crystal & symmetry & case & method & remark & result & expt. \\
\hline
Ir2AuGa2 & P4/mbm & 193Ir Mössbauer spectrum & r²SCAN & - & electric quadrupole splitting at the iridium nucleus -1.83 mm/s; V$_{zz}$ at the Ir nucleus -10.8 ×10²¹ V/m²; quadrupole asymmetry parameter for iridium 0.79 & - \\
Hf$_{2}$AuSi$_{2}$ & P4/mbm, No. 127 & - & r²SCAN & - & V$_{zz}$ at the Au nucleus -6.20 ×10²¹ V/m²; quadrupole asymmetry parameter for gold 0.00 & - \\
AgMnSe$_{2}$ & P$\bar{3}$m1, No. 164 & - & r²SCAN with spin–orbit coupling & - & MCA constant -1.10 MJ/m³; MAE -0.56 meV per magnetic atom & - \\
Cu$_{3}$Au(111)/TiO$_{2}$(100) (rutile type) interface & - & - & r²SCAN+rVV10 & this method failed a lab check: a work of adhesion's change between two substrates & reversible work per unit area to separate the interface into two free surfaces 0.82 J/m2; min(W$_{sep}$, 2γ_metal) 0.82 J/m2; wetting angle 120 degrees & - \\
YCuOSe & P4/nmm, No. 129 & - & GW (G0W0@r²SCAN) & - & computed energy band gap 2.6 eV & optical gap 2.58 eV (tetragonal, powder, direct, diffuse reflection) \\
NaBa$_{4}$B$_{3}$N$_{6}$ & Im$\bar{3}$m, No. 229 & mobile electrons & HSE06 with spin–orbit coupling & - & thermoelectric power at 300 K and a carrier density of 1e+18 cm⁻³ -376 μV K⁻¹; thermoelectric power at 300 K and a carrier density of 1e+19 cm⁻³ -193 μV K⁻¹; thermoelectric power at 300 K and a carrier density of 1e+20 cm⁻³ -94 μV K⁻¹; thermoelectric power at 300 K and a carrier density of 1e+21 cm⁻³ -52 μV K⁻¹ & - \\
cubic PbTe(100) on rhombohedral YOF(0001) & - & - & r²SCAN+rVV10 with HSE06 band edges & this method missed its lab check & CBO (PbTe − YOF) -3.50 eV & - \\
MgAgAu & Cmcm, No. 63 & - & r²SCAN & - & V$_{zz}$ at the Au nucleus -11.1 ×10²¹ V/m²; quadrupole asymmetry parameter for gold 0.97; Au quadrupolar coupling constant C$_{Q}$ (absolute value) 146 MHz; max. NQR freq. (Au) 83.8 MHz & - \\
Cu2Mn3O8 & C2/m & - & r²SCAN+U & - & magnetization M 0.5 μB/atom & - \\
Hf$_{4}$Co$_{2}$IrCu & R$\bar{3}$m, No. 166 & 193Ir Mössbauer parameters & r²SCAN & - & electric quadrupole splitting at the iridium nucleus -0.24 mm/s; V$_{zz}$ at the Ir nucleus -1.54 ×10²¹ V/m²; quadrupole asymmetry parameter for iridium 0.00 & - \\
Mg$_{2}$Mo$_{3}$O$_{8}$ & P6$_{3}$mc, No. 186 & Nb$_{Mo}$ defect, at the chemical potential limit most favorable to the defect & r²SCAN with HSE06 band edges & - & E$_{f}$(q = +1, E$_{F}$ = E$_{VBM}$) -0.05 eV; E$_{f}$(q = 0, E$_{F}$ = E$_{VBM}$) 1.05 eV; E$_{f}$(q = -1, E$_{F}$ = E$_{VBM}$) 2.92 eV & - \\
C$_{16}$H$_{4}$N$_{2}$S$_{2}$F$_{6}$ & P$\bar{1}$, No. 2 & - & r²SCAN+rVV10 shifted to the HSE06 gap & - & V-number 4.7 & - \\
Y–O glass (40 at.% Y and 60 at.% O) & - & Ta$_{Y}$ defect & HSE & this method failed its lab check; a learned potential made the glass & σ of ε(+1/0) − E$_{VBM}$ over sites 0.21 eV; σ of ε(0/-1) − E$_{VBM}$ over sites 0.20 eV; σ of ε(+2/0) − E$_{VBM}$ over sites 0.18 eV & - \\
rhombohedral Bi$_{2}$Te$_{3}$(0001) on orthorhombic La$_{2}$TiO$_{5}$(001) & - & - & r²SCAN+rVV10 with HSE06 band edges & - & VBO (Bi$_{2}$Te$_{3}$ − La$_{2}$TiO$_{5}$) 1.09 eV; CBO (Bi$_{2}$Te$_{3}$ − La$_{2}$TiO$_{5}$) -3.92 eV & - \\
trigonal LN & - & F$_{O}$ defect & r²SCAN with HSE06 band edges & further charges may be stable & (1+/0) donor level below the conduction band 0.65 eV & - \\
KAlP$_{4}$O$_{12}$ & C2/m, No. 12 & calculated at 300 K & r²SCAN & - & lattice thermal conductivity κ$_{L}$ of an individual 100 nm crystallite along the a axis 2.1 W/mK; lattice thermal conductivity along the c axis within a single 100 nm grain 2.3 W/mK & - \\